LDA predicts that the (11-20) ordered Hg0.6Zn0.4Se0.2Te0.8 surface (R3m) (t_film = 4.4 Å) (remark: doubtful: it includes the strain energy of another functional's geometry) has a surface energy γ of 0.22 J/m². PBE gives Ga4Al2P3As3 (Cm) a length of lattice vector a of 14.75 angstrom, a cell length b of 3.968 angstrom, a unit-cell edge length c of 9.472 angstrom, a theoretical density of 4.052 g cm⁻³, a mean nearest-neighbour (NN) spacing of 2.410 angstrom and a β (conventional cell) of 105.8 degrees. MACE-MPA-0 (machine-learned potential) gives a neutral scandium-on-aluminum antisite defect (ScAl) (site 1 of 3) in ScAl3O6 (R3) (40-atom cell, μi = μi(pure element)) a defect formation enthalpy ΔHf of -0.53 eV. vdW-DF-cx predicts that the (010) ordered W0.75Mo0.25Si2 surface (Immm) (t_film = 7.9 Å) (remark: doubtful: it includes the strain energy of another functional's geometry) has a surface energy γ of 2.84 J/m². LDA gives CuAl3 (C2/m) an electronic DOS in a window of about ±0.2 eV centered on the Fermi energy of 0.346 states/eV per atom. PBEsol gives the (110) Hf2ZrCN2 surface (I4mm) (t_film = 6.8 Å) a surface energy γ of 1.75 J/m². SCAN gives the (010) B3SbAs2 surface (Imm2) (t_film = 15.7 Å) an ionisation energy of 4.86 eV. r2SCAN predicts that Zr10SiAsSb6 (P-31m) has an electronic DOS in a window of about ±0.4 eV centered on the Fermi energy of 0.455 states/eV per atom. r2SCAN+rVV10 gives a substitutional potassium impurity at the strontium site (KSr) in Sr2NiTeO6 (I4/m) (1 out of 10) (remark: not the ground state; doubtful: the moment doesn't fit the electron count, so bands are partly filled on this k-mesh) a M_tot per cell of 10.85 μB and a maximum local spin moment of 1.736 μB. PBEsol gives Ga2Al2As3Sb (R3m) (remark: without LO-TO splitting) a maximum zone-center phonon frequency (no LO-TO splitting) of 356 cm^-1. LDA gives a neutral vacancy on the nitrogen sublattice (VN) in wurtzite AlN (P63mc) (N-rich limit, 36-atom supercell) (remark: doubtful: it includes the strain energy of another functional's geometry) a defect formation enthalpy ΔHf of 7.12 eV. PBE predicts that the (001) AuGa surface (Pnma) (t_film = 12.9 Å) has a mean nearest-neighbour (NN) spacing of 2.650 angstrom, a separation of the film's two opposite outermost atomic planes of 11.66 angstrom and a minimum distance between any two atoms of 2.618 angstrom. PBE predicts that HfTa2Si9C12 (P31m) has a theoretical density of 5.599 g cm⁻³, a mean nearest-neighbour (NN) spacing of 1.930 angstrom, a length of lattice vector a of 5.478 angstrom, a unit-cell edge length c of 10.69 angstrom, an avg. distance from Ta to its 4 NNs of 2.071 angstrom and an avg. distance from Hf to its 4 NNs of 2.151 angstrom. HSE06 gives a free-standing 2D crystal of Ge2SiH (Br-terminated in place of the outermost H) an ionisation energy of 5.84 eV. PBEsol predicts that the (0001) rhombohedral Bi surface (R-3m) (t_film = 11.6 Å) (remark: doubtful) has a WF of 4.26 eV. Experimentally, Bi (R-3m) has a work function of 4.22 eV (relatively uncertain, photoemission). PBE+D3(BJ) gives ordered As2S1.5Se1.5 (Cm) an E_f of -0.17 eV per atom.